β-Si3N4 (P6_3/m, hexagonal), defect pair of a Si vacancy and Ge at the Si position (V_Si–Ge_Si), ground-state configuration in each charge state by DFT-r2SCAN (remark: the supercell may bias an open shell's anisotropy; not checked against measurements) -> lowest principal value of the elastic dipole (positive if it expands the crystal) (charge -1, Fermi level at the valence band top) -5.2 eV, middle principal value of the elastic dipole (positive if it expands the crystal) (charge -1, Fermi level at the valence band top) 6.9 eV, highest principal value of the elastic dipole (positive if it expands the crystal) (charge -1, Fermi level at the valence band top) 10.1 eV